Calculated properties

According to r²SCAN+rVV10, AlCrF5 (C2/c) (remark: the magnetic order is undecided) has a magnetic moment of 0.6 Bohr magnetons per atom.